Task: estimate the r2SCAN result for Y2Co2Cu in Immm.
Answer: bulk modulus B 92 GPa

Task: estimate the r2SCAN result for orthorhombic Er₂Pd₃Al₉ in Cmcm (remark: 4f moments left out).
Answer: magnetization M 0.00 μB per atom

Q: What does r2SCAN+rVV10 give for cubic Sc₂Ge₂O₇(211) surface in Fd3̄m (remark: a learned potential puts a cut that couldn't be used 0.50 J/m² lower)?
A: The electron affinity χ from a semilocal functional is 3.32 eV and the depth of the valence band maximum below the vacuum level in semilocal DFT is 7.59 eV.

Q: What does r2SCAN give for the neutral V_Sb defect in tetragonal LaPd₄Sb₂ in P4₂/mnm (at the Sb-rich extreme)?
A: The formation enthalpy is 2.10 eV.